Simulation summary

K2AgBi (space group Cmcm, #63), holes by HSE06 + SOC => Seebeck coefficient at 300 K (doping 1e+18 per cm³) 631 μV/K, Seebeck coefficient at 300 K (doping 1e+19 per cm³) 433 μV/K, Seebeck coefficient at 300 K (doping 1e+20 per cm³) 236 μV/K, Seebeck coefficient at 300 K (doping 1e+21 per cm³) 73 μV/K
KSnSb (space group P6_3mc, #186) by r2SCAN + SOC (remark: The undoped crystal's own electrons and holes change the coefficient by 10 μV/K or more up to 10¹⁸ per cm³ at 600 K and up to 10¹⁹ at 900 K, and the second set's often at heavier doping and lower temperature too. Those values, of which some even have their sign reversed, hang on the gap, and on giving electrons and holes the same relaxation time. r2SCAN usually makes a gap too narrow. HSE06 gives these bands a gap of 0.64 eV) => undoped conductivity over relaxation time (300 K) 0.00016 ×10¹⁸ per Ω m s, undoped conductivity over relaxation time (600 K) 0.055 ×10¹⁸ per Ω m s, undoped conductivity over relaxation time (900 K) 0.49 ×10¹⁸ per Ω m s
BaMnAsF (space group P4/nmm, #129), 600 K by DFT-r2SCAN => cubic forces at classical thermal displacements percent of harmonic 30, four phonon percent of heat carrying phonons scattering 12, tunnelling percent of conductivity 4
Sr3MgSiN4 (space group Pnna, #52) by DFT-r2SCAN (remark: without LO-TO splitting) => highest zone-center phonon frequency 771 cm⁻¹
Sr2P6O17 (space group P2_1, #4) by DFT-r2SCAN => electronic permittivity 2.51, ionic permittivity 3.76, refractive index 1.59, birefringence 0.008, reflectance below the gap 0.051, electronic polarisability 26.6 Å³ per formula unit
Zn2Mo3O8 (space group P6_3mc, #186), holes by HSE06 + SOC (remark: The holes are so heavy that they may hop rather than move in bands, which the calculation assumes) => highest power factor over relaxation time (300 K) 7.5 ×10¹⁰ W/(m K² s), highest power factor over relaxation time (600 K) 7.7 ×10¹⁰ W/(m K² s), highest power factor over relaxation time (900 K) 7.0 ×10¹⁰ W/(m K² s)
La4RhIn12 (space group Im-3m) by DFT-r2SCAN => resistivity rise at 300 K 0.35 % per K, resistivity at 77 K 6.0 μΩ cm, resistivity of 8nm wire along best of three axes at 300 K 64 μΩ cm, current weighted mean free path at 300 K 9.7 nm, Drude lifetime at 300 K 15 fs, electronic thermal conductivity by Wiedemann Franz at 300 K 25 W/(m K)
calcium gallium sulfide (space group Cccm, #66) by DFT-r2SCAN => highest phonon frequency 414 cm-1, mean phonon frequency 215 cm-1, Debye temperature of the mean phonon frequency 412 K, widest phonon gap 33 cm-1, zero point energy 39.9 meV/atom, isochoric specific heat at 298 K 0.510 J/(g K)
tantalum(V) oxide (space group Pmmn, #59) by DFT-r2SCAN => calculated band gap 2.9 eV [lab value: Ta2O5 (orthorhombic): band gap 4.1 eV]
Ta2Se3 (space group P21/m) by DFT-r2SCAN (remark: has imaginary modes) => most imaginary phonon frequency -32 cm-1, highest phonon frequency 291 cm-1
SrIn2 (space group P6_3/mmc, #194) by DFT-r2SCAN => highest phonon frequency 158 cm-1, mean phonon frequency 101 cm-1, Debye temperature of the mean phonon frequency 195 K, widest phonon gap 0 cm-1, zero point energy 18.9 meV/atom, isochoric specific heat at 298 K 0.231 J/(g K)
La2GaN3 (space group C2/c) by DFT-r2SCAN => mean phonon frequency (La) 126 cm-1, mean phonon frequency (Ga) 234 cm-1, mean phonon frequency (N) 405 cm-1